We ran r²SCAN+rVV10 on LaScSb [I4/mmm] (no spin) and found that its cell volume per atom is 28 Å3/atom.
When Cu<sub>5</sub>NiSc<sub>6</sub>O<sub>13</sub> [P-6m2] is calculated with r²SCAN+U, the site magnetic moment (max.) is 1.20 μ_B, the saturation magnetic polarisation J<sub>s</sub> is 0.00 T, the magnitude of the spin polarization at the Fermi level is 0.00 % and the lowest energy among non-FM spin configurations, referenced to FM is -138.2 meV per magnetic atom.
When CoMo3S4 [P-1] is calculated with DFT-PBEsol, the cell volume per atom is 16 Å3/atom.
We ran r²SCAN+U on the (101) surface of LiCr2Re2F15 [C2/c] and found that its surface energy σ is 0.6 J/m2.